Crystal & Case & Theory & Remark & ΔE$_{seg}$ from layer 6 to the surface layer, negative when the atom prefers the surface layer [eV] & Segregation energy from the sixth atomic layer to the second atomic layer, negative if favourable [eV] & ΔE$_{seg}$(L6→L3), negative for favourable segregation [eV] & Segregation energy to the 4th atomic layer from the 6th (negative = energetically favored) [eV] \\
\hline
clean InAs(110) surface & neutral C atom on As's site, slab model with a 1.57 nm² lateral cell & rev-vdW-DF2//r²SCAN+rVV10 & r2SCAN+rVV10 missed its lab check & 0.50 & 0.00 & 0.13 & -0.02 \\